Computed values

r²SCAN run on zinc-blende AlAs (F-43m), Cr on Al's site, charge -1, 4 unpaired electrons finished: separation between the chromium atom and each of its 3 nearest arsenic atoms = 2.50 Å, spring constant along the Cr–As axis for each of the 3 nearest As atoms = 5.4 eV/Å², separation between chromium and its 4th closest neighboring arsenic atom = 2.51 Å, Cr–As stretching force constant for the 4th nearest As atom = 5.1 eV/Å²